Computed values

According to RPBE, silicon at the coincidence-lattice interface of iridium (111) with the aluminum-terminated (0001) face of α-phase Al2O3 (0.77 nm² of interface per solute atom, surface cell ratio 3:1, relative rotation 30°, residual Al2O3 strain -1.1% / -1.1%) (remark: not checked against measurements; an idealized interface, with no sites tried inside the Al2O3; the cell's two interfaces act on each other across the thin layer) has a lowest segregation energy, referenced to a substitutional site in bulk Ir (negative values favour segregation) of -1.58 eV. According to DFT-r2SCAN, Nb solute at the Σ5(310)[001] STGB in fcc Ir (segregation site: most open Ir, boundary area per solute atom = 0.94 nm²) (remark: this method missed its lab check) has a segregation energy relative to a substitutional site in bulk Ir (negative = favorable segregation) of -0.30 eV. At the DFT-r2SCAN level, Mn at the Ir(111)/TaN(0001) coincidence interface with Ta-terminated WC-type TaN (solute on the most open Ir site, one per 1.02 nm², 16:13 cell match, 13.9° rotation, TaN strain 2.7% and 2.7%) (remark: not checked against measurements; an idealized interface, with no sites tried inside the TaN) shows a segregation energy relative to a substitutional site in bulk Ir (negative = favorable segregation) of 0.55 eV. At the DFT-r2SCAN level, W-segregated Ir(111)/TiN(001) coincidence interface (substitution at the most compressed Ir site, coverage one solute per 1.02 nm², 16 and 11 surface cells matched, relative rotation 4.3°, TiN strained 3.6% and 0.3%) (remark: not checked against measurements; an idealized interface, with no sites tried inside the TiN) shows a segregation energy relative to a substitutional site in bulk Ir (negative = favorable segregation) of 0.02 eV. At the DFT-PBEsol level, Sn at the Ir(111)‖3C-SiC(111) coincidence interface, SiC being Si-terminated (0.77 nm² of interface per solute atom, surface cell ratio 4:3, relative rotation 30°, residual SiC strain 1.9% / 1.9%) (remark: not checked against measurements; an idealized interface, with no sites tried inside the SiC) shows a lowest segregation energy, referenced to a substitutional site in bulk Ir (negative values favour segregation) of -0.72 eV. According to DFT-r2SCAN, Co impurity at the coincidence-matched Ir(111)/Ta(110) (bcc) heterointerface (0.77 nm² of interface per solute atom, supercell with 6:5 surface cells, rotation angle 19.5°, in-plane strains in Ta of 0.8% and -1.3%) (remark: not checked against measurements; an idealized interface, with no sites tried inside the Ta) has a lowest segregation energy, referenced to a substitutional site in bulk Ir (negative values favour segregation) of -0.05 eV.